Calculated properties

When NaSrSb (F-43m) is calculated with DFT (r2SCAN), the CBM effective mass is 0.67 m_0.
When Ba8PbGeP2 (P4/mmm) (2 + 2 superlattice) is calculated with DFT (r2SCAN), the density of electronic states g(E) within roughly 0.4 eV on either side of the Fermi level is 0.529 states/eV per atom.
When W<sub>2</sub>Co<sub>5</sub>Ir<sub>5</sub> (Pmmm) (1:1 superlattice) is calculated with DFT-PBEsol, the average distance d<sub>avg</sub> from Co to the 12 nearest atoms is 2.617 Å.
When Ni<sub>3</sub>HgAlGa (Pmmm) (2:2 superlattice) is calculated with DFT (r2SCAN), the atomic volume is 13 Å³/atom.
When La<sub>2</sub>Lu<sub>2</sub>SiGeO (I4mm) (1:1 superlattice) is calculated with hybrid DFT (HSE06), the theoretical electronic band gap is 0.0 eV.
We ran DFT (r2SCAN) on Ca2LaScCu2Se6 (P-1) (superlattice with a 2 + 2 repeat) (remark: doubtful) and found that its CBM effective mass is 0.62 m_0.
We ran PBEsol+D3(BJ) on K4Ge4As2SbP (Cm) and found that its theoretical electronic band gap is 0.3 eV.
When Ag<sub>8</sub>InSbBi<sub>2</sub> (P-4m2) (2:2 superlattice) is calculated with r²SCAN+D3(BJ)-ATM, the atomic volume is 21 Å³/atom.